Computed values

theta-alumina, Mg_Al–Si_Al pair, charge +1, spin 1/2, on the Al site with 4 O at a mean 1.77 Å and the Al site with 6 O at a mean 1.93 Å, about C1 symmetry, nucleus: Mg with 6 O at 1.98 to 2.12 Å, part of the defect, 2.12 Å from the atom with the most spin | DD-PBE0 on HSE06 geometries (remark: HSE06, which gave the structure, may spread the hole too far) | magnesium-25 quadrupole coupling constant eQV_zz/h: 6.22 MHz | site spin magnetisation (Voronoi-cell integration): -0.003 electrons
aqueous conversion of [Ca(C6H6O7)(H2O)5] (dodecahedral, singlet, ligand bound by 1 alcohol OH and 2 carboxyl O, protonated at carboxyl O and coordinated alcohol O) to [Ca(C6H6O7)(H2O)6] (capped trigonal prismatic, singlet, ligand bound by 1 carboxyl O, protonated at alcohol O and carboxyl O), balanced by liquid water; ligand, in any protonation state: citrate | LC-ωPBE-D3(BJ)/SMD//B3LYP-D4 with no outer waters (remark: not checked against measurements) | ΔG° at 25 °C: 17.5 kJ mol⁻¹
pre-reactive complex in the gas-phase reaction of RhF6 with (CH3)3CNH2 forming Rh((CH3)3CNH)F5 and HF, spin quartet | ωB97X-D3(BJ) | interatomic distance R(Rh-F) for the bond cleaved during the reaction: 1.92 angstrom | Mayer bond order of the Rh–F bond broken in the reaction: 0.61 | interatomic distance R(H-N) for the bond cleaved during the reaction: 1.04 angstrom | Mayer bond order of the H–N bond broken in the reaction: 0.89 | Rh–N distance (bond formed in the reaction): 3.28 angstrom | bond order (Mayer) of the Rh–N bond formed on going from reactants to products: 0.03
wurtzite gallium nitride, Ge_Ga–V_N pair, charge +1, spin 1/2, about C3v symmetry, nucleus: N with 4 Ga at 1.94 to 1.96 Å, 4.56 Å from the atom with the most spin, mean of 6 alike | HSE06 | ¹⁴N A-tensor eigenvalue of smallest magnitude: 0.81 MHz | principal component of A(¹⁴N) with the second-largest magnitude: 0.84 MHz | A(¹⁴N) principal value (largest in magnitude): 1.44 MHz | core contribution to A_iso(¹⁴N): -0.17 MHz